1. TlSe-type In0.5Ga0.5Se, at 1 GPa: PBEsol theoretical band gap Eg 0.00 eV